DFT-r2SCAN predicts that Heusler LuCu2In (Fm-3m) has a Drude plasma frequency of 5.39 eV, a square root of the mean-square Fermi velocity of 7.51 ×10⁵ m/s and a ρ·λ of 13.6 ×10⁻¹⁶ Ω m².

DFT-r2SCAN gives SrRu3Sn6 (Cmcm) a Drude plasma frequency of 2.43 eV, a square root of the mean-square Fermi velocity of 3.68 ×10⁵ m/s, a ρ·λ of 34.8 ×10⁻¹⁶ Ω m², a plasma frequency along the direction where it is lowest of 0.87 eV, a Drude plasma energy (maximum over directions) of 3.27 eV and a ρλ product along the best axis of 19.9 ×10⁻¹⁶ Ω m².

DFT-r2SCAN gives Y3RhPt2In2Sn (Amm2) a Drude plasma frequency of 3.57 eV, a square root of the mean-square Fermi velocity of 3.96 ×10⁵ m/s, a ρ·λ of 17.5 ×10⁻¹⁶ Ω m², a plasma frequency along the direction where it is lowest of 2.79 eV, a Drude plasma energy (maximum over directions) of 4.57 eV and a ρλ product along the best axis of 10.4 ×10⁻¹⁶ Ω m².

DFT-r2SCAN predicts that Er6Co2Ga (Immm) has a Drude plasma frequency of 1.85 eV, a square root of the mean-square Fermi velocity of 2.08 ×10⁵ m/s, a ρ·λ of 32.3 ×10⁻¹⁶ Ω m², a plasma frequency along the direction where it is lowest of 1.54 eV, a Drude plasma energy (maximum over directions) of 2.02 eV and a ρλ product along the best axis of 28.1 ×10⁻¹⁶ Ω m².

DFT-r2SCAN gives Ag3Mg2SnS6 (C2/m) a Drude plasma frequency of 2.45 eV, a square root of the mean-square Fermi velocity of 2.89 ×10⁵ m/s, a ρ·λ of 26.7 ×10⁻¹⁶ Ω m², a plasma frequency along the direction where it is lowest of 2.13 eV, a Drude plasma energy (maximum over directions) of 2.94 eV and a ρλ product along the best axis of 20.6 ×10⁻¹⁶ Ω m².

DFT-r2SCAN gives YCuZn (Pnma) a Drude plasma frequency of 3.69 eV, a square root of the mean-square Fermi velocity of 4.04 ×10⁵ m/s, a ρ·λ of 15.9 ×10⁻¹⁶ Ω m², a plasma frequency along the direction where it is lowest of 3.11 eV, a Drude plasma energy (maximum over directions) of 4.29 eV and a ρλ product along the best axis of 12.2 ×10⁻¹⁶ Ω m².

DFT-r2SCAN gives Ba5SrAu3 (P2/m) a Drude plasma frequency of 1.97 eV, a square root of the mean-square Fermi velocity of 3.06 ×10⁵ m/s, a ρ·λ of 42.3 ×10⁻¹⁶ Ω m², a plasma frequency along the direction where it is lowest of 1.59 eV, a Drude plasma energy (maximum over directions) of 2.24 eV and a ρλ product along the best axis of 35.9 ×10⁻¹⁶ Ω m².

DFT-r2SCAN predicts that YZrMo4 (F-43m) has a Drude plasma frequency of 4.95 eV, a square root of the mean-square Fermi velocity of 4.81 ×10⁵ m/s and a ρ·λ of 10.7 ×10⁻¹⁶ Ω m².

DFT-r2SCAN gives Y2PdGe6 (Amm2) a Drude plasma frequency of 4.07 eV, a square root of the mean-square Fermi velocity of 7.38 ×10⁵ m/s, a ρ·λ of 23.8 ×10⁻¹⁶ Ω m², a plasma frequency along the direction where it is lowest of 2.40 eV, a Drude plasma energy (maximum over directions) of 4.96 eV and a ρλ product along the best axis of 16.6 ×10⁻¹⁶ Ω m².

DFT-r2SCAN gives Cu8Au3 (C2/m) a Drude plasma frequency of 7.93 eV, a square root of the mean-square Fermi velocity of 10.6 ×10⁵ m/s, a ρ·λ of 8.46 ×10⁻¹⁶ Ω m², a plasma frequency along the direction where it is lowest of 7.75 eV, a Drude plasma energy (maximum over directions) of 8.11 eV and a ρλ product along the best axis of 8.07 ×10⁻¹⁶ Ω m².

DFT-r2SCAN gives BaCaAuZn (Amm2) a Drude plasma frequency of 3.45 eV, a square root of the mean-square Fermi velocity of 4.57 ×10⁵ m/s, a ρ·λ of 20.5 ×10⁻¹⁶ Ω m², a plasma frequency along the direction where it is lowest of 2.50 eV, a Drude plasma energy (maximum over directions) of 4.00 eV and a ρλ product along the best axis of 16.5 ×10⁻¹⁶ Ω m².

DFT-r2SCAN gives Y3Mg3IrCuGa (P-6) a Drude plasma frequency of 3.37 eV, a square root of the mean-square Fermi velocity of 3.50 ×10⁵ m/s, a ρ·λ of 17.7 ×10⁻¹⁶ Ω m², a plasma frequency along the direction where it is lowest of 2.70 eV, a Drude plasma energy (maximum over directions) of 4.42 eV and a ρλ product along the best axis of 10.1 ×10⁻¹⁶ Ω m².

DFT-r2SCAN predicts that Zr2ZnGe (P21/m) has a Drude plasma frequency of 3.78 eV, a square root of the mean-square Fermi velocity of 4.23 ×10⁵ m/s, a ρ·λ of 15.2 ×10⁻¹⁶ Ω m², a plasma frequency along the direction where it is lowest of 2.38 eV, a Drude plasma energy (maximum over directions) of 5.19 eV and a ρλ product along the best axis of 7.87 ×10⁻¹⁶ Ω m².

DFT-r2SCAN predicts that La2TiPd3Sn4 (P-4m2) has a Drude plasma frequency of 2.86 eV, a square root of the mean-square Fermi velocity of 4.28 ×10⁵ m/s, a ρ·λ of 28.3 ×10⁻¹⁶ Ω m², a plasma frequency along the direction where it is lowest of 1.38 eV, a Drude plasma energy (maximum over directions) of 3.36 eV and a ρλ product along the best axis of 21.4 ×10⁻¹⁶ Ω m².

DFT-r2SCAN gives YNb2Co9 (R-3m) a Drude plasma frequency of 2.50 eV, a square root of the mean-square Fermi velocity of 1.71 ×10⁵ m/s, a ρ·λ of 15.9 ×10⁻¹⁶ Ω m², a plasma frequency along the direction where it is lowest of 2.24 eV, a Drude plasma energy (maximum over directions) of 2.62 eV and a ρλ product along the best axis of 14.4 ×10⁻¹⁶ Ω m².

DFT-r2SCAN gives Sr5Zn (C2/m) a Drude plasma frequency of 2.10 eV, a square root of the mean-square Fermi velocity of 3.10 ×10⁵ m/s, a ρ·λ of 39.6 ×10⁻¹⁶ Ω m², a plasma frequency along the direction where it is lowest of 1.80 eV, a Drude plasma energy (maximum over directions) of 2.24 eV and a ρλ product along the best axis of 34.8 ×10⁻¹⁶ Ω m².